{"compound": "FeAg2RbF8", "space_group": "P-1", "method": "r2SCAN+U", "separation of the two highest valence bands in the VBM spin channel [eV]": 0.06}
{"compound": "Li2CrCO7P", "space_group": "P21", "method": "r2SCAN+U", "separation of the two highest valence bands in the VBM spin channel [eV]": 0.01}